First-principles data

When trigonal ordered In0.5Al0.5As(10-10) surface (space group #164) (10.0 Å film) is calculated with LDA, the computed band-gap energy is 0.00 eV.